First-principles data

Mn3N (space group P6322)
functional: r2SCAN
shear modulus G: 77.2 GPa
Young's modulus: 181 GPa
negative ratio of transverse to axial strain: 0.17
density: 6.29 g/cm3
bulk modulus under hydrostatic loading: 91.7 GPa
universal anisotropy factor A_U: 0.01

Hf3NiRhAuAl3 (space group P-6)
functional: r2SCAN
shear modulus G: 81.8 GPa
Young's modulus: 209 GPa
negative ratio of transverse to axial strain: 0.28
density: 10.7 g/cm3
bulk modulus under hydrostatic loading: 159 GPa
universal anisotropy factor A_U: 0.51

C₈H₂₂Br₂Si₃ (space group C2/c)
functional: r²SCAN+rVV10
shear modulus G: 4.5 GPa
Young's modulus: 11.5 GPa
negative ratio of transverse to axial strain: 0.28
density: 1.61 g/cm3
bulk modulus under hydrostatic loading: 8.7 GPa
universal anisotropy factor A_U: 1.4

Li₂S₂O₇ (space group Pnma)
functional: r2SCAN
shear modulus G: 21.9 GPa
Young's modulus: 55.3 GPa
negative ratio of transverse to axial strain: 0.26
density: 2.40 g/cm3
bulk modulus under hydrostatic loading: 38.1 GPa
universal anisotropy factor A_U: 0.54

SrNi2S4 (space group P21/m)
functional: r2SCAN
shear modulus G: 27.8 GPa
Young's modulus: 72.3 GPa
negative ratio of transverse to axial strain: 0.30
density: 4.12 g/cm3
bulk modulus under hydrostatic loading: 58.3 GPa
universal anisotropy factor A_U: 0.85

Ir₄CuAl₅ (space group P4/mmm)
functional: r2SCAN
shear modulus G: 118 GPa
Young's modulus: 302 GPa
negative ratio of transverse to axial strain: 0.27
density: 12.1 g/cm3
bulk modulus under hydrostatic loading: 222 GPa
universal anisotropy factor A_U: 0.25

Ca₂FeVO₆ (space group P2₁/c)
functional: r²SCAN+U
shear modulus G: 97.8 GPa
Young's modulus: 249 GPa
negative ratio of transverse to axial strain: 0.27
density: 4.32 g/cm3
bulk modulus under hydrostatic loading: 183 GPa
universal anisotropy factor A_U: 0.07

Pd₈Te (space group I4/mmm)
functional: r2SCAN
shear modulus G: 30.3 GPa
Young's modulus: 85.8 GPa
negative ratio of transverse to axial strain: 0.42
density: 11.6 g/cm3
bulk modulus under hydrostatic loading: 170 GPa
universal anisotropy factor A_U: 6.3

Sc₃Fe₂Ge₃ (space group Cmcm)
functional: r2SCAN
shear modulus G: 56.1 GPa
Young's modulus: 142 GPa
negative ratio of transverse to axial strain: 0.27
density: 5.65 g/cm3
bulk modulus under hydrostatic loading: 100 GPa
universal anisotropy factor A_U: 1.5

Bi₂Nb₃S₆ (space group P6₃/mcm)
functional: r2SCAN
shear modulus G: 26.9 GPa
Young's modulus: 71.7 GPa
negative ratio of transverse to axial strain: 0.34
density: 5.87 g/cm3
bulk modulus under hydrostatic loading: 72.5 GPa
universal anisotropy factor A_U: 5.9

Mg₂TeS (space group P3m1)
functional: r²SCAN+rVV10
shear modulus G: 15.8 GPa
Young's modulus: 42.6 GPa
negative ratio of transverse to axial strain: 0.35
density: 3.14 g/cm3
bulk modulus under hydrostatic loading: 46.3 GPa
universal anisotropy factor A_U: 0.20

Ga₂SeS₂ (space group I4₁md)
functional: r²SCAN+rVV10
shear modulus G: 22.9 GPa
Young's modulus: 55.9 GPa
negative ratio of transverse to axial strain: 0.22
density: 3.86 g/cm3
bulk modulus under hydrostatic loading: 32.8 GPa
universal anisotropy factor A_U: 0.55

FeGa₅ (space group I4/mcm)
functional: r2SCAN
shear modulus G: 42.2 GPa
Young's modulus: 108 GPa
negative ratio of transverse to axial strain: 0.28
density: 7.00 g/cm3
bulk modulus under hydrostatic loading: 81.9 GPa
universal anisotropy factor A_U: 0.41

La₃Cu₂Au (space group P3̄m1)
functional: r2SCAN
shear modulus G: 20.1 GPa
Young's modulus: 54.4 GPa
negative ratio of transverse to axial strain: 0.35
density: 8.09 g/cm3
bulk modulus under hydrostatic loading: 60.7 GPa
universal anisotropy factor A_U: 0.04

Y₂Cu₄ZnSi₃ (space group P4̄m2)
functional: r2SCAN
shear modulus G: 65.7 GPa
Young's modulus: 167 GPa
negative ratio of transverse to axial strain: 0.27
density: 6.13 g/cm3
bulk modulus under hydrostatic loading: 120 GPa
universal anisotropy factor A_U: 0.36

TiIrPdZn (space group I4̄m2)
functional: r2SCAN
shear modulus G: 82.2 GPa
Young's modulus: 218 GPa
negative ratio of transverse to axial strain: 0.33
density: 11.9 g/cm3
bulk modulus under hydrostatic loading: 208 GPa
universal anisotropy factor A_U: 1.0

Ta₄NiPt (space group P4/mcc)
functional: r2SCAN
shear modulus G: 105 GPa
Young's modulus: 275 GPa
negative ratio of transverse to axial strain: 0.31
density: 16.4 g/cm3
bulk modulus under hydrostatic loading: 240 GPa
universal anisotropy factor A_U: 0.24

Ca₄MgAu (space group F4̄3m)
functional: r2SCAN
shear modulus G: 11.2 GPa
Young's modulus: 29.7 GPa
negative ratio of transverse to axial strain: 0.33
density: 3.24 g/cm3
bulk modulus under hydrostatic loading: 29.3 GPa
universal anisotropy factor A_U: 0.03

YNiGe (space group Pnma)
functional: r2SCAN
shear modulus G: 63.4 GPa
Young's modulus: 160 GPa
negative ratio of transverse to axial strain: 0.26
density: 6.91 g/cm3
bulk modulus under hydrostatic loading: 111 GPa
universal anisotropy factor A_U: 0.23

HfZr₃S₆ (space group C2/m)
functional: r2SCAN
shear modulus G: 52.0 GPa
Young's modulus: 130 GPa
negative ratio of transverse to axial strain: 0.25
density: 5.27 g/cm3
bulk modulus under hydrostatic loading: 86.1 GPa
universal anisotropy factor A_U: 0.69

Ba₂Ge₂Se₅ (space group Pnma)
functional: r²SCAN+rVV10
shear modulus G: 16.5 GPa
Young's modulus: 41.8 GPa
negative ratio of transverse to axial strain: 0.26
density: 5.11 g/cm3
bulk modulus under hydrostatic loading: 29.2 GPa
universal anisotropy factor A_U: 0.63
lab value: Ba2Ge2Se5 (orthorhombic): density = 5.113 g/cm³ (calculated from X-ray cell)

Na₂ZnS₂ (space group Ibam)
functional: r2SCAN
shear modulus G: 15.8 GPa
Young's modulus: 41.4 GPa
negative ratio of transverse to axial strain: 0.31
density: 2.80 g/cm3
bulk modulus under hydrostatic loading: 35.2 GPa
universal anisotropy factor A_U: 0.23

Rb2Hg2PdBr8 (space group C2/m)
functional: r²SCAN+rVV10
shear modulus G: 7.9 GPa
Young's modulus: 20.4 GPa
negative ratio of transverse to axial strain: 0.30
density: 5.41 g/cm3
bulk modulus under hydrostatic loading: 16.2 GPa
universal anisotropy factor A_U: 0.96

Ti4BTe2 (space group I4/m)
functional: r2SCAN
shear modulus G: 52.0 GPa
Young's modulus: 129 GPa
negative ratio of transverse to axial strain: 0.24
density: 6.10 g/cm3
bulk modulus under hydrostatic loading: 80.3 GPa
universal anisotropy factor A_U: 0.18